First-principles data

Q: What does HSEsol give for MgTiZnGa (Pmmm, #47)?
A: The density of states within about 0.2 eV of the Fermi level is 0.327 states/eV per atom and the mean Fermi velocity is 5.737 10⁵ m/s.

Task: estimate the HSE06+D3(BJ) result for HfMoS3Te (P3m1) (at 1 GPa).
Answer: density of states within about 0.2 eV of the Fermi level 0.493 states/eV per atom

Q: What does TPSS give for Zr2NiZn (P4/mmm, #123)?
A: The density of states within about 0.2 eV of the Fermi level is 1.030 states/eV per atom and the mean Fermi velocity is 2.661 10⁵ m/s.

Q: What does PBEsol give for Bi2O2Te (I4/mmm)?
A: The density of states within about 0.2 eV of the Fermi level is 0.058 states/eV per atom.

Q: What does rev-vdW-DF2 give for In3GaP2Sb2 (R3m, #160)?
A: The density of states within about 0.2 eV of the Fermi level is 0.048 states/eV per atom.

Q: What does r2SCAN+SOC give for τ-MnAl (P4/mmm) (-2.4% biaxial strain in the (110) plane)?
A: The density of states within about 0.2 eV of the Fermi level is 0.494 states/eV per atom, the largest spin moment on one atom is 2.749 μB and the largest orbital moment on one atom, in size is 0.014 μB.
Measurements on unstrained MnAl (τ, P4/mmm) find an ordered moment of 1.94 μB (for Mn).

Q: What does BEEF-vdW give for Na3ZnF6 (R3, #146) (remark: doubtful: the average over energy may be far from the value at the Fermi level itself, and can even change the other way)?
A: The density of states within about 0.2 eV of the Fermi level is 1.168 states/eV per atom.

Q: What does PBEsol give for BaIn2 (Imma) (-0.75% biaxial strain in the (001) plane)?
A: The density of states within about 0.2 eV of the Fermi level is 0.243 states/eV per atom, the energy relative to the unstrained cell is 0.686 meV/atom and the mean in-plane stress, positive in tension is -0.489 GPa.

Task: estimate the PBEsol+SOC result for TiTaMg2 (P4/mmm, #123) (with the lattice vectors of TiTaIn2).
Answer: density of states within about 0.2 eV of the Fermi level 0.925 states/eV per atom, largest spin moment on one atom 0.665 μB and largest orbital moment on one atom, in size 0.013 μB

Q: What does vdW-DF2 give for CuNb2Sb3 (P-4m2, #115)?
A: The density of states within about 0.2 eV of the Fermi level is 0.701 states/eV per atom.

Task: estimate the optB88-vdW result for Zr2PtPd (Amm2, #38).
Answer: density of states within about 0.2 eV of the Fermi level 0.539 states/eV per atom and mean Fermi velocity 3.606 10⁵ m/s

Task: estimate the r2SCAN result for Ti3S2Se4 (P-3m1).
Answer: density of states within about 0.2 eV of the Fermi level 0.235 states/eV per atom

Q: What does r2SCAN+rVV10 give for ordered Sn0.4Si0.1Ge0.5 (Imm2, #44) ((010) in-plane biaxial strain of -3%)?
A: The density of states within about 0.2 eV of the Fermi level is 0.079 states/eV per atom.

Task: estimate the HSE06 result for Ta6AgSn (Pm-3, #200) (remark: doubtful: the average over energy may be far from the value at the Fermi level itself, and can even change the other way).
Answer: density of states within about 0.2 eV of the Fermi level 1.093 states/eV per atom

Q: What does HSE06 give for Pd5IrAg2 (P2/m, #10)?
A: The density of states within about 0.2 eV of the Fermi level is 0.701 states/eV per atom.

Task: estimate the LDA result for TiNbV4 (F-43m) (on the lattice of TiNbCr4).
Answer: density of states within about 0.2 eV of the Fermi level 1.490 states/eV per atom

Task: estimate the PBEsol+D3(BJ) result for Sr3CuAg2As3 (R32, #155) (-3% (10-10) biaxial strain, out-of-plane dimension fixed).
Answer: density of states within about 0.2 eV of the Fermi level 0.188 states/eV per atom

Q: What does PBEsol give for MgScHf (P4/nmm, #129)?
A: The density of states within about 0.2 eV of the Fermi level is 0.886 states/eV per atom, the shear modulus (Hill average) is 38.72 GPa, the Young's modulus (Hill average) is 96.27 GPa, the elastic constant C11 is 129.9 GPa, the elastic constant C12 is 16.92 GPa and the elastic constant C13 is 44.87 GPa.

Task: estimate the r2SCAN+D3(BJ)-ATM+SOC result for ζ′-Au5Sn (under uniaxial strain of +1.5% in the [0001] direction).
Answer: density of states within about 0.2 eV of the Fermi level 0.256 states/eV per atom

Task: estimate the HSE06 result for La2AsSe (P4/mmm, #123).
Answer: density of states within about 0.2 eV of the Fermi level 0.296 states/eV per atom, mean Fermi velocity 8.363 10⁵ m/s, shear modulus (Hill average) 43.15 GPa, Young's modulus (Hill average) 108.3 GPa, elastic constant C11 127.2 GPa and elastic constant C12 70.07 GPa

Q: What does LDA give for TiTaGaC (P-3m1, #164) ((0001) in-plane biaxial strain of -3%)?
A: The density of states within about 0.2 eV of the Fermi level is 0.271 states/eV per atom.

Q: What does r2SCAN give for Nb4Mn (I4/m, #87) ((001) in-plane biaxial strain of +2%)?
A: The density of states within about 0.2 eV of the Fermi level is 0.866 states/eV per atom, the energy relative to the unstrained cell is 10.64 meV/atom and the mean in-plane stress, positive in tension is 4.987 GPa.

Task: estimate the r2SCAN result for Ta3Sn (Pm-3n) (-1.5% uniaxial strain along [111]).
Answer: density of states within about 0.2 eV of the Fermi level 1.061 states/eV per atom

Task: estimate the AM05 result for Zr4PdAg3 (P4/mmm, #123).
Answer: density of states within about 0.2 eV of the Fermi level 1.023 states/eV per atom